Hf3MoN2 in Amm2 (on the lattice of Hf3ZrN2) was studied in DFT-PBEsol, where its average nearest-neighbour interatomic distance equals 2.197 Å and its average of the 3 shortest interatomic distances from the Mo site equals 2.205 Å.
Within rVV10, CuOsCa2O6 in Fm-3m (on the lattice of LiOsCa2O6) is found to have a net magnetization of 0.30 μB/atom.